Task: estimate the PBEsol result for Ge substituting for O (site 1 of 2) in ZnTa2O6 (P42/mnm) (1 in 24).
Answer: substitutional energy 7.99 eV